compound  symmetry  theory  calculated band gap [eV]
HgCd3Se4  P-43m  HSE06  1.1